First-principles data

- Ga8Te7Se5 (P1, No. 1): hybrid DFT (HSE06) calculated minimum direct band gap 1.48 eV
- CdAu2SiS4 (I-42d): r²SCANh calculated minimum direct band gap 3.63 eV, calculated band gap in the presence of spin-orbit coupling 3.31 eV, crystal density 5.05 g cm⁻³, energy relative to the most stable decomposition products 99 meV atom⁻¹
- K2TiTeO6 (Fm-3m, No. 225): hybrid DFT (HSE06) calculated minimum direct band gap 3.04 eV
- CoGeTe (Pbca, No. 61): hybrid DFT (HSE06) calculated minimum direct band gap 0.87 eV [measured: band gap = 0.6 eV (orthorhombic, approximate)]
- LiGaAl2SnAs4 (R3m, No. 160): hybrid DFT (HSE06) calculated minimum direct band gap 1.92 eV
- Ba(O2)3 (C2/c, No. 15): hybrid DFT (HSE06) calculated minimum direct band gap 1.29 eV
- Zn2NOF5 (P31m, No. 157): HSE06+D3 calculated minimum direct band gap 3.45 eV, crystal density 3.47 g cm⁻³, energy relative to the most stable decomposition products 96 meV atom⁻¹
- cadmium(II) selenide (Pa-3, No. 205): hybrid DFT (HSE06) calculated minimum direct band gap 0.86 eV, crystal density 6.03 g cm⁻³, energy relative to the most stable decomposition products 98 meV atom⁻¹ [measured: CdSe (hexagonal, P63mc): band gap = 1.7 eV, density = 5684 kg/m³ (single crystal, 298 K)]